Calculated properties

Calculations on hexagonal Hf3PdCoAuAl3 (P-6) with LAK yield a density of states within about 0.2 eV of the Fermi energy of 0.313 states/eV per atom.

Calculations on orthorhombic Ta4Pd (Fmmm) with SCAN yield a density of states within about 0.2 eV of the Fermi energy of 1.050 states/eV per atom.

Calculations on orthorhombic V5CdC2 (Immm) with r²SCAN yield a density of states within about 0.2 eV of the Fermi energy of 0.513 states/eV per atom.

With GGA-PBEsol, we obtain for CoNiAs (F-43m) a density of states within about 0.2 eV of the Fermi energy of 0.783 states/eV per atom, a mean Fermi speed of 3.156 10⁵ m/s and a total energy with respect to the P-62m structure of 10.64 meV/atom.

With LDA (VWN), we obtain for tetragonal Cd2ScPd3 (P4/mmm) a density of states within about 0.2 eV of the Fermi energy of 0.350 states/eV per atom.

Calculations on trigonal Pt2Al3 (P-3m1) (+2.4% strain along [0001], no Poisson relaxation) with HSE yield a density of states within about 0.2 eV of the Fermi energy of 0.150 states/eV per atom, a strain energy E_s of 8.626 meV/atom and a σ (uniaxial, tension positive) of 6.992 GPa.

Calculations on HfNbZrS6 (R3) with rVV10 yield a density of states within about 0.2 eV of the Fermi energy of 0.525 states/eV per atom, a shear modulus (VRH average) of 26.72 GPa, a polycrystalline Young's modulus (Hill) of 66.10 GPa, an elastic modulus C11 of 136.6 GPa, an elastic modulus C12 of 28.42 GPa and an elastic modulus C13 of 11.96 GPa.

Calculations on tetragonal TiNb4C4 (I4/m) (under uniaxial strain of -1% in the [110] direction) with optB86b-vdW yield a density of states within about 0.2 eV of the Fermi energy of 0.471 states/eV per atom.

Calculations on orthorhombic Ba2PtCuAl4 (Amm2) with GGA-PBEsol yield a density of states within about 0.2 eV of the Fermi energy of 0.533 states/eV per atom, a shear modulus (VRH average) of 30.22 GPa, a polycrystalline Young's modulus (Hill) of 76.52 GPa, a Poisson's ratio ν_H in the Hill approximation of 0.266, a longitudinal sound velocity v_l (polycrystalline) of 4.068 km/s and a transverse wave speed c_T in a polycrystalline solid of 2.297 km/s.

Calculations on Pd8Te (I4/mmm) (+1.5% uniaxial strain along [110]) with BEEF-vdW yield a density of states within about 0.2 eV of the Fermi energy of 1.037 states/eV per atom.

Calculations on trigonal Zr2N2Te (P-3m1) (under uniaxial strain of +0.75% in the [11-20] direction) with r²SCAN yield a density of states within about 0.2 eV of the Fermi energy of 0.107 states/eV per atom, a strain energy E_s of 0.486 meV/atom and a σ (uniaxial, tension positive) of 1.317 GPa.

Calculations on LaAuGa6 (P4/mmm) (-3% biaxial strain in the (001) plane) with r²SCAN yield a density of states within about 0.2 eV of the Fermi energy of 0.248 states/eV per atom, a strain energy E_s of 13.95 meV/atom and an average in-plane stress (tensile positive) of -3.451 GPa.

With r²SCAN, we obtain for cubic Pd3In (Pm-3m) (+1.2% (110) biaxial strain) a density of states within about 0.2 eV of the Fermi energy of 0.759 states/eV per atom, a mean Fermi speed of 3.687 10⁵ m/s, a strain energy E_s of 3.043 meV/atom and an average in-plane stress (tensile positive) of 2.585 GPa.

With rMS-RPBEl, we obtain for tetragonal SrVNiAs2 (I-4m2) a density of states within about 0.2 eV of the Fermi energy of 0.421 states/eV per atom, a spin polarisation in the vicinity of the Fermi level of 38.58 % and a largest local spin magnetic moment μ_spin of 1.462 Bohr magnetons.

Calculations on cubic InSnSb (F-43m) with TASK yield a density of states within about 0.2 eV of the Fermi energy of 0.618 states/eV per atom and a mean Fermi speed of 10.00 10⁵ m/s.

Calculations on HfZr4N5 (I4/mmm) (+1.5% biaxial strain in the (110) plane) with r²SCAN yield a density of states within about 0.2 eV of the Fermi energy of 0.323 states/eV per atom, a strain energy E_s of 9.693 meV/atom and an average in-plane stress (tensile positive) of 8.636 GPa.

With r²SCAN+D3(BJ), we obtain for tetragonal LaAu2Li2 (I4/mmm) ((001)-plane biaxial strain: +1.6%, cell clamped out of plane) a density of states within about 0.2 eV of the Fermi energy of 0.466 states/eV per atom.

Calculations on Y5N (R-3m) with LDA yield a density of states within about 0.2 eV of the Fermi energy of 1.089 states/eV per atom.

With SCAN, we obtain for cubic molybdenum(III) chloride (Pm-3m) a density of states within about 0.2 eV of the Fermi energy of 1.147 states/eV per atom and a mean Fermi speed of 3.615 10⁵ m/s.

With vdW-DF-cx, we obtain for tetragonal ReIr8 (I4/mmm) a density of states within about 0.2 eV of the Fermi energy of 0.743 states/eV per atom.

With HSE12s, we obtain for hexagonal SrAgAl (P-62m) (at the lattice parameters of SrAgIn) a density of states within about 0.2 eV of the Fermi energy of 0.506 states/eV per atom.

With GGA-PBEsol, we obtain for orthorhombic TiWPt2Al4 (Pmm2) a density of states within about 0.2 eV of the Fermi energy of 0.520 states/eV per atom.

Calculations on Cr2Ir3Cu (P4/mmm) with rMGGAC yield a density of states within about 0.2 eV of the Fermi energy of 0.893 states/eV per atom.

Calculations on cubic Pt7Cu (Fm-3m) (P = 10 GPa) with HSE12 yield a density of states within about 0.2 eV of the Fermi energy of 0.581 states/eV per atom.